DFT results

## V8N in P42/mnm, (100) surface, 8.6 Å film
HISS results
vacuum work function: 4.84 eV

## WYN3 in #26
HSE06 results
calculated electronic band gap: 2.59 eV

## CdTa2Br6 in #12
LDA results
density of states within about 0.4 eV of the Fermi energy: 0.397 states/eV per atom

## ordered W0.5Mo0.5Ge, (11-20) thin film, ~10 Å thick, outermost Ge replaced by C
GGA-PBEsol results
vacuum work function: 3.98 eV

## MoGeO4 in #109, neutral Ge-on-Mo antisite, 24-atom supercell, elemental reference states
GGA-PBEsol results
remark: doubtful
defect formation energy: 0.52 eV

## Mo3TiZr2N6 in #149
optB88-vdW results
density of states within about 0.4 eV of the Fermi energy: 0.358 states/eV per atom

## stannite CZTS, substitutional P impurity at the Cu site, 1 out of 8
HISS results
calculated largest Eg near the Fermi energy: 0.479 eV
calculated E_gap (HOMO-LUMO): 0.479 eV

## Pb2AgLiTe2F2 in #115
GGA-PBEsol results
volume: 21.6 Å^3/atom